Computed values

Task: estimate the HISS+SOC result for the (11-20) face of Cd1 S2 Te3 Zn4 (R3m, rhombohedral) (t_film = 8.3 Å).
Answer: electron affinity 3.36 eV